Computed values

crystal, space group, system, method, lowest photon energy hν with α ≥ 10 μm⁻¹ [eV], spectral reflectance at 589 nm [%], real refractive index (589 nm), k at 589 nm, real refractive index (193 nm), k at 193 nm, lab value
ordered Hf0.25Zr0.75O2, "P422, tetragonal", -, HSE06, 6.214, 13.00, 2.128, 0.000, 2.927, 0.354, -
ZnAl2S2TeSe, P1, -, r2SCAN, 3.551, 19.75, 2.600, 0.000, 2.360, 2.055, -
Mg2AsN3, "Cmc2_1, orthorhombic", -, LAK, 5.011, 12.54, 2.096, 0.000, 2.519, 0.778, -
Y3GaO6, "Cmc2_1, orthorhombic", at 2.5 GPa, DD-RSH-CAM, 7.539, 8.686, 1.836, 0.000, 2.095, 0.000, -
Ba2Sr4TiO8, "I4/mmm, tetragonal", -, DD-r2SCANH, 5.465, 9.051, 1.861, 0.000, 2.020, 0.866, -
α-PbO2-type SnO2, Pbcn, +2.4% uniaxial strain along [001], HSE06, 5.030, 9.929, 1.920, 0.000, 2.153, 0.325, unstrained SnO2 (P42/mnm): refractive index = 1.997 (at 589 nm)
KBiSn2O6, "R3, rhombohedral", on the lattice of KBiTi2O6, r2SCAN, 4.196, 13.80, 2.182, 0.000, 2.157, 0.958, -
Pb5Sn2S7, "C2/m, monoclinic", at 2 GPa, HSE06, 1.539, 44.40, 4.586, 1.339, 0.920, 1.918, -
cinnabar CdTe, "P3_121, trigonal", +1.2% shear strain between [11-20] and [0001], HSE12s, 2.909, 31.64, 3.551, 0.254, 1.502, 2.407, unstrained CdTe (F-43m): refractive index = 2.67 (at 2000 nm)
YAlO2S, P4mm, -1.2% biaxial strain in the (001) plane, PBE0, 6.251, 11.51, 2.027, 0.000, 2.813, 0.308, -
SbNO2F6, "Cmmm, orthorhombic", at 4 GPa, HSE06+D3, 6.835, 4.000, 1.500, 0.000, 1.748, 0.064, -
CuBSSe, "Cc, monoclinic", "+1.6% biaxial strain in the (100) plane, other dimensions held", r2SCAN, 2.866, 27.98, 3.246, 0.003, 2.705, 1.616, -
Lu2Pb2O7, "Fd-3m, cubic", on the lattice of Lu2Ru2O7, PBEsol, 2.884, 19.98, 2.615, 0.069, 2.647, 0.712, -
ordered AlP0.4As0.6, "I-4m2, tetragonal", -, PBEsol, 2.943, 31.11, 3.523, 0.003, 1.182, 2.567, -
CaNbVO6, "Cm, monoclinic", +3% shear strain between [010] and [100], r2SCAN, 3.067, 17.09, 2.409, 0.000, 2.033, 1.259, -
Lu2Te3, R-3m, -, r2SCAN, 2.264, 32.77, 3.669, 0.178, 1.843, 1.650, -
6H-SiC, "P6_3mc, hexagonal", -, SCAN, 5.052, 20.48, 2.653, 0.000, 3.969, 1.232, "refractive index = 2.67 (α, 6H)"
RaO, "P6_3/mmc, hexagonal", -, MS0, 3.972, 14.03, 2.197, 0.000, 2.217, 1.185, -
Rb3CoH6, Fm-3m, -1.2% biaxial strain in the (111) plane, PBEsol, 3.807, 12.48, 2.092, 0.002, 1.424, 0.865, -
PbCu3InS4, "Ama2, orthorhombic", on the lattice of BaCu3InS4, PBEsol, 1.418, 38.17, 3.570, 1.487, 1.608, 2.109, -
MgZnGa2Al2O8, "Imm2, orthorhombic", "-1.5% biaxial strain in the (001) plane, other dimensions held", PBE0, 7.173, 6.863, 1.710, 0.000, 1.961, 0.017, -
YbZnSbF, "P4/nmm, tetragonal", -, r2SCAN, 2.586, 33.03, 3.703, 0.022, 0.569, 1.952, -
KAlSiO4, "I-4, tetragonal", "-1.5% biaxial strain in the (001) plane, other dimensions held", r2SCAN0, 9.338, 3.549, 1.464, 0.000, 1.545, 0.000, unstrained KAlSiO4 (kaliophilite): refractive index = 1.532 (at 589 nm)
SrPbZn2O2S2, P3m1, +2.4% uniaxial strain along [11-20], HSE06, 4.007, 17.07, 2.408, 0.000, 2.314, 1.507, -